Simulation summary

Task: estimate the PBE0 result for Fe substituting for Ru in La5Ru3Al2 (I213) (1 in 12).
Answer: net μ_spin per cell 2 μB and highest spin moment of any atom 2.721 μB

Q: What does PET-MAD-S 1.6 (machine-learned potential) give for a neutral titanium vacancy (V(Ti)) (site 4 of 4) in Ti4Ru2NiAl9 intermetallic (P4mm, No. 99) (32-atom supercell, referenced to the pure elements)?
A: The E_f is 2.11 eV.

Q: What does DFT-r2SCAN give for a neutral titanium vacancy (V(Ti)) (next to 1 Al, 8 Ru and 5 Ti) in Ti2Ru3Ni2Al3 intermetallic (P4mm, No. 99) (40-atom supercell, referenced to the pure elements)?
A: The E_f is 4.45 eV.

Q: What does DFT-PBEsol give for the (101) surface of Ca4La2As3O2 (I4/mmm) (4.4 Å film)?
A: The computed band-gap energy is 0.00 eV.